At the DFT-HSE06 level, a sheet of H4MgMnO4 (remark: not the ground state) shows a net magnetic moment of 0.50 μB per atom.
At the DFT-PBE level, a neutral O vacancy (VO) (site 2 of 2) in GaAlO<sub>3</sub> [R32] (40-atom simulation cell) shows a mean outward shift of the defect site's first shell of neighbours of -0.096 Å and a largest shift of a host atom of 0.339 Å.
According to DFT (LDA), SnGeSe<sub>2</sub>S<sub>2</sub> [P2/m] (remark: doubtful: it includes the strain energy of another functional's geometry) has an energy of mixing from SnGeSe4 and SnGeS4 in the P2/m structure of 1.066 meV/atom.
At the DFT-PBE level, the (001) surface of rock-salt YS [Fm-3m] (11.1 Å film) shows a density of states within about 0.2 eV of the Fermi level of 0.517 states/eV per atom.
At the r²SCAN+D3(BJ) level, Hf<sub>2</sub>SSe<sub>2</sub>Te [Pm] shows a lattice constant a of 6.441 Å, a lattice constant b of 3.775 Å and a lattice constant c of 6.523 Å.
At the r²SCAN+rVV10 level, a neutral interstitial F atom (F<sub>i</sub>) in pyrolusite (MnO<sub>2</sub>) (supercell of 24 atoms, under manganese-rich conditions) (remark: doubtful: it includes the strain energy of another functional's geometry) shows a formation energy of 3.44 eV.
At the revPBE+D3(BJ) level, the (001) surface of Cu2Zn [Cmcm] (7.4 Å film) shows a work function of 4.42 eV.
According to DFT-PBEsol, a substitutional Ge impurity at the Si site (GeSi) in LaCu<sub>2</sub>Si<sub>2</sub> [I4/mmm] (1 out of 10) has a lattice constant a of 4.120 Å, a lattice constant c of 9.825 Å, a mean distance from the doped site to its 5 nearest neighbours of 2.473 Å and a change in volume per atom of 0.427 %.
At the DFT-PBE level, a neutral O vacancy (VO) (site 4 of 4) in ZrO<sub>2</sub> [C2/m] (supercell of 36 atoms, under oxygen-rich conditions) (remark: doubtful: it includes the strain energy of another functional's geometry) shows a formation energy of 6.16 eV.
According to DFT-PBE, the TiMo<sub>4</sub>(0 1 0) surface [Fmmm] (9.0 Å thick) has a surface energy of 2.57 J/m².
According to DFT-PBEsol, a (001) thin film of CoAl<sub>2</sub> (ca. 8 Å thick, outermost aluminum exchanged for ruthenium) has a mean distance to the nearest neighbour of 2.470 Å, a height between the outermost atoms of 6.775 Å and a distance from a replaced site to the nearest atom of the rest of the film of 2.504 Å.
According to PBE+D3(BJ), a sheet of TiSSe [P63mc] (4 layers) has a cleavage energy of 0.52 J/m².
At the MACE-MPA-0 (machine-learned potential) level, Pd<sub>5</sub>PtGe<sub>3</sub> [Amm2] (remark: without LO-TO splitting) shows a highest zone-center phonon frequency of 232 cm⁻¹.
At the DFT-r2SCAN level, CsRbGe<sub>2</sub>Cl<sub>6</sub> [Pm] shows a mean electron effective mass of 1.38 electron masses.
At the DFT-PBEsol level, Sb<sub>2</sub>GaAl<sub>2</sub>As<sub>5</sub> [Cm] shows a computed band gap of 0.00 eV.
According to DFT-PBE, the PdAgCuIn(11-20) surface [P3m1] (6.1 Å thick) has a work function of 4.16 eV.